DFT results

Formula  System  Method  Remark  Result
W_Si in NiSi(010) (Ni/Si-terminated, site depth 3.3 Å)  axes b < a < c  rev-vdW-DF2  this method missed its lab check on pure metals  substitutional formation energy E$_{form}$ (W supplied by solid tungsten, Si removed to solid silicon) 2.54 eV; solute segregation energy (zero at the corresponding site 5.0 Å deep, negative where this site is more stable) -0.69 eV
titanium incorporated at one Si lattice site 4.6 Å beneath the NiSi$_2$(111) surface (Si-terminated)  -  BEEF-vdW on rescaled rev-vdW-DF2 geometries  the same calculation in rev-vdW-DF2 missed its lab check on pure metals  substitutional formation energy E$_{form}$ (Ti supplied by solid titanium, Si removed to solid silicon) -0.51 eV
Mo(100) with one Mo atom 4.6 Å below the surface replaced by P  -  BEEF-vdW on rescaled rev-vdW-DF2 geometries  the same calculation in rev-vdW-DF2 missed its lab check on pure metals  reaction energy of P-for-Mo substitution by PH$_3$ gas, with 3/2 H$_2$(g) and solid Mo as by-products 0.32 eV
Al$_3$Ta(110) slab with one O atom substituted at the Ta site 1.3 Å below its Al-terminated surface  O relaxes off the site  r2SCAN+rVV10 on rescaled rev-vdW-DF2 geometries  the same calculation in rev-vdW-DF2 missed its lab check on pure metals; metastable, as the impurity lies lower away from the site  O-for-Ta substitutional energy with μ(O) = E(H$_2$O, gas) − E(H$_2$, gas) and μ(Ta) = E(solid Ta) per atom 0.80 eV; solute segregation energy (zero at the corresponding site 4.0 Å deep, negative where this site is more stable) -0.17 eV
Sn in place of one Ni atom 0.7 Å below the Ni-terminated δ-Ni2Si(100) surface  axes b < a < c, Sn relaxes off the site  RPBE on rescaled rev-vdW-DF2 geometries  the same calculation in rev-vdW-DF2 missed its lab check on pure metals; the clean slab may be magnetic  substitution energy (Sn taken from solid α-Sn, Ni returned to ferromagnetic solid Ni) 0.05 eV
aluminum incorporated at one Si lattice site 3.2 Å beneath the Mo$_3$Si(110) surface (Si-terminated)  -  BEEF-vdW on rescaled rev-vdW-DF2 geometries  the same calculation in rev-vdW-DF2 missed its lab check on pure metals  substitutional formation energy E$_{form}$ (Al supplied by solid aluminum, Si removed to solid silicon) 0.24 eV
Sn in place of one Co atom 3.8 Å below the Co/Si-terminated CoSi2(110) surface  -  r2SCAN+rVV10 on rescaled rev-vdW-DF2 geometries  the same calculation in rev-vdW-DF2 missed its lab check on pure metals  substitution energy (Sn taken from solid α-Sn, Co returned to ferromagnetic solid Co) 3.88 eV
Cu_Ni in NiAl(110) (Al/Ni-terminated, site depth 0.2 Å)  -  BEEF-vdW on rescaled rev-vdW-DF2 geometries  the same calculation in rev-vdW-DF2 missed its lab check on pure metals  formation energy of substitutional Cu on the Ni site, referenced to solid Cu and ferromagnetic solid Ni 0.47 eV; solute segregation energy (zero at the corresponding site 4.2 Å deep, negative where this site is more stable) -0.40 eV
Ga in place of one Ir atom in the top plane of the Ir(111) surface  -  rev-vdW-DF2  this method missed its lab check on pure metals  reaction energy of Ga-for-Ir substitution by GaH$_3$ gas, with 3/2 H$_2$(g) and solid Ir as by-products -2.73 eV; solute segregation energy (zero at the corresponding site 4.4 Å deep, negative where this site is more stable) -1.13 eV
one O atom replacing one Si atom 4.4 Å under the Si-terminated (112) face of WSi$_2$ in its tetragonal form  O relaxes off the site  BEEF-vdW on rescaled rev-vdW-DF2 geometries  the same calculation in rev-vdW-DF2 missed its lab check on pure metals  O-for-Si substitutional energy with μ(O) = E(H$_2$O, gas) − E(H$_2$, gas) and μ(Si) = E(solid Si) per atom 3.58 eV
TaSi$_2$(10$\bar{1}$2) slab with one Cu atom substituted at the Ta site 3.3 Å below its Si-terminated surface  -  rev-vdW-DF2  this method missed its lab check on pure metals  substitutional formation energy E$_{form}$ (Cu supplied by solid copper, Ta removed to solid tantalum) 2.69 eV; solute segregation energy (zero at the corresponding site 4.2 Å deep, negative where this site is more stable) -0.62 eV
Br in place of one Rh atom 4.0 Å below the Rh(110) surface  -  rev-vdW-DF2  this method missed its lab check on pure metals  Br-for-Rh substitutional energy with μ(Br) = E(HBr, gas) − ½E(H$_2$, gas) and μ(Rh) = E(solid Rh) per atom 2.94 eV; solute segregation energy (zero at the corresponding site 5.2 Å deep, negative where this site is more stable) -0.06 eV
Hf in place of one Ru atom 3.0 Å below the Ru(10-10) surface  -  rev-vdW-DF2  this method missed its lab check on pure metals  substitutional formation energy E$_{form}$ (Hf supplied by solid hafnium, Ru removed to solid ruthenium) -0.94 eV; solute segregation energy (zero at the corresponding site 4.6 Å deep, negative where this site is more stable) -0.22 eV
P in place of one Ni atom 4.0 Å below the ferromagnetic Ni(111) surface  -  RPBE on rescaled rev-vdW-DF2 geometries  the same calculation in rev-vdW-DF2 missed its lab check on pure metals  formation energy of substitutional P on the Ni site relative to PH$_3$(g) − 3/2 H$_2$(g) and ferromagnetic Ni(s) -0.68 eV
Mo on Ta's site in amorphous TaN  mean over sites  r2SCAN  not checked against measurements; a learned potential made the glass  E$_{sub}$ with μ_Mo and μ_Ta set to the bulk elements 1.23 eV
single Sn-for-Ti substitution 1.0 Å under the terminating Si plane of C54 TiSi$_2$(111)  axes a < b < c, Sn relaxes off the site  BEEF-vdW on rescaled rev-vdW-DF2 geometries  the same calculation in rev-vdW-DF2 missed its lab check on pure metals; the clean surface is partly reconstructed  ΔE$_{sub}$ for host + α-Sn(s) → Sn-substituted host + Ti(s) 1.96 eV; solute segregation energy (zero at the corresponding site 4.7 Å deep, negative where this site is more stable) -2.79 eV
PtSi(011) slab with one Mg atom substituted at the Pt site 4.0 Å below its Si-terminated surface  axes b < a < c  RPBE on rescaled rev-vdW-DF2 geometries  the same calculation in rev-vdW-DF2 missed its lab check on pure metals  substitutional formation energy E$_{form}$ (Mg supplied by solid magnesium, Pt removed to solid platinum) 1.64 eV
O_Si in CoSi(100) (Co/Si-terminated, site depth 3.0 Å)  O relaxes off the site  rev-vdW-DF2  this method missed its lab check on pure metals; the clean slab may be magnetic  O-for-Si substitutional energy with μ(O) = E(H$_2$O, gas) − E(H$_2$, gas) and μ(Si) = E(solid Si) per atom 3.35 eV
Ni in place of one Cu atom 3.7 Å below the Cu(110) surface  -  BEEF-vdW on rescaled rev-vdW-DF2 geometries  the same calculation in rev-vdW-DF2 missed its lab check on pure metals  substitution energy relative to bulk Cu and ferromagnetic bulk Ni -0.04 eV
B in place of one Mo atom 1.1 Å below the Si-terminated tetragonal MoSi2(112) surface  B relaxes off the site  rev-vdW-DF2  this method missed its lab check on pure metals; metastable, as a structure with a displaced host atom lies lower  reaction energy of B-for-Mo substitution by BH$_3$ gas, with 3/2 H$_2$(g) and solid Mo as by-products 2.86 eV
S in place of one Al atom 4.1 Å below the Al/Co-terminated CoAl(110) surface  -  BEEF-vdW on rescaled rev-vdW-DF2 geometries  the same calculation in rev-vdW-DF2 missed its lab check on pure metals  S-for-Al substitutional energy with μ(S) = E(H$_2$S, gas) − E(H$_2$, gas) and μ(Al) = E(solid Al) per atom 2.63 eV
Pt(111) with one Pt atom 4.6 Å below the surface replaced by B  B relaxes off the site  RPBE on rescaled rev-vdW-DF2 geometries  the same calculation in rev-vdW-DF2 missed its lab check on pure metals  reaction energy of B-for-Pt substitution by BH$_3$ gas, with 3/2 H$_2$(g) and solid Pt as by-products -1.00 eV
NbSi$_2$(10$\bar{1}$2) slab with one Cu atom substituted at the Nb site 3.3 Å below its Si-terminated surface  -  r2SCAN+rVV10 on rescaled rev-vdW-DF2 geometries  the same calculation in rev-vdW-DF2 missed its lab check on pure metals  substitutional formation energy E$_{form}$ (Cu supplied by solid copper, Nb removed to solid niobium) 3.01 eV; solute segregation energy (zero at the corresponding site 4.1 Å deep, negative where this site is more stable) -0.63 eV
Si-terminated MnP-type RhSi(011) with one Si atom replaced by Cl at a depth of 4.2 Å  axes b < a < c  BEEF-vdW on rescaled rev-vdW-DF2 geometries  the same calculation in rev-vdW-DF2 missed its lab check on pure metals  Cl-for-Si substitutional energy with μ(Cl) = E(HCl, gas) − ½E(H$_2$, gas) and μ(Si) = E(solid Si) per atom 3.57 eV
Ta(110) with one Ta atom 2.2 Å below the surface replaced by Ga  -  RPBE on rescaled rev-vdW-DF2 geometries  the same calculation in rev-vdW-DF2 missed its lab check on pure metals  reaction energy of Ga-for-Ta substitution by GaH$_3$ gas, with 3/2 H$_2$(g) and solid Ta as by-products -1.03 eV; solute segregation energy (zero at the corresponding site 4.6 Å deep, negative where this site is more stable) 0.34 eV
molybdenum in place of an palladium atom in amorphous Pd$_{80}$Si$_{20}$  mean over sites  PBEsol on r2SCAN geometries  not checked against measurements; a learned potential made the glass  E$_{sub}$ with μ_Mo and μ_Pd set to the bulk elements 1.23 eV
Pt_Ir in IrAl(110) (Al/Ir-terminated, site depth 0.3 Å)  -  rev-vdW-DF2  this method missed its lab check on pure metals  substitutional formation energy E$_{form}$ (Pt supplied by solid platinum, Ir removed to solid iridium) -0.66 eV; solute segregation energy (zero at the corresponding site 4.4 Å deep, negative where this site is more stable) -0.84 eV
single substitutional Ti impurity in the surface plane of W(110)  -  r2SCAN+rVV10 on rescaled rev-vdW-DF2 geometries  the same calculation in rev-vdW-DF2 missed its lab check on pure metals  substitutional formation energy E$_{form}$ (Ti supplied by solid titanium, W removed to solid tungsten) -1.03 eV; solute segregation energy (zero at the corresponding site 4.4 Å deep, negative where this site is more stable) -0.18 eV
Al$_3$Ti(110) slab with one P atom substituted at the Ti site 4.0 Å below its Al-terminated surface  P relaxes off the site  BEEF-vdW on rescaled rev-vdW-DF2 geometries  the same calculation in rev-vdW-DF2 missed its lab check on pure metals  reaction energy of P-for-Ti substitution by PH$_3$ gas, with 3/2 H$_2$(g) and solid Ti as by-products 1.65 eV
platinum substituted for one ruthenium atom 2.2 Å beneath the CsCl-type RuSi(110) surface terminated by both ruthenium and silicon  -  RPBE on rescaled rev-vdW-DF2 geometries  the same calculation in rev-vdW-DF2 missed its lab check on pure metals  substitutional formation energy E$_{form}$ (Pt supplied by solid platinum, Ru removed to solid ruthenium) 0.37 eV; solute segregation energy (zero at the corresponding site 4.2 Å deep, negative where this site is more stable) -0.31 eV
Br in place of one Al atom in the top plane of the Al-terminated RuAl(100) surface  -  RPBE on rescaled rev-vdW-DF2 geometries  the same calculation in rev-vdW-DF2 missed its lab check on pure metals; metastable, as the impurity lies over 1 eV lower away from the site  Br-for-Al substitutional energy with μ(Br) = E(HBr, gas) − ½E(H$_2$, gas) and μ(Al) = E(solid Al) per atom 2.30 eV; solute segregation energy (zero at the corresponding site 5.8 Å deep, negative where this site is more stable) -2.76 eV
Ti(0001) with one Ti atom 4.5 Å below the surface replaced by N  N relaxes off the site  rev-vdW-DF2  this method missed its lab check on pure metals; magnetic, but relaxed without spin  reaction energy of N-for-Ti substitution by NH$_3$ gas, with 3/2 H$_2$(g) and solid Ti as by-products -0.62 eV